{"compound": "ordered ZrS₀.₅Se₀.₅Te", "space_group": "P3m1", "system": "-2% biaxial strain in the (0001) plane", "method": "rVV10", "calculated band-gap energy [eV]": 0.00}
{"compound": "InZnZrHf", "space_group": "I4/mmm", "method": "GGA-PBEsol", "atomic volume [A^3/atom]": 19.3}
{"compound": "GaYMgO₄", "space_group": "Imma", "method": "GGA-PBEsol", "effective mass of electrons [m_e]": 0.32}
{"compound": "Mn₄PtCo₃", "space_group": "Im-3m", "method": "HISS", "calculated band-gap energy [eV]": 0.00}
{"compound": "MgCaBa", "space_group": "I4mm", "system": "+2% biaxial strain in the (110) plane", "method": "HSE", "atomic volume [A^3/atom]": 44.3}
{"compound": "tetradymite-type Bi₂Se₂Te", "system": "-0.75% biaxial strain in the (0001) plane", "method": "rVV10", "strain energy [meV per atom]": 0.792, "average in-plane stress (tensile positive) [GPa]": -0.531}
{"compound": "ordered Mg₀.₂Zn₀.₈S₀.₂Se₀.₈", "space_group": "I-4m2", "method": "SevenNet-l3i5 (machine-learned potential)", "minimum optical phonon frequency ω_min at the Γ point (imaginary modes negative) [cm-1]": 44.02}
{"compound": "ScSbS", "space_group": "P4/nmm", "method": "SevenNet-0 (machine-learned potential)", "arithmetic mean of the Voigt and Reuss shear moduli [GPa]": 20.26, "Young's modulus E in the Hill approximation [GPa]": 54.64, "elastic constant C11 [GPa]": 107.0, "elastic constant C12 [GPa]": 60.59, "elastic constant C13 [GPa]": 31.44, "elastic constant C33 [GPa]": 90.42}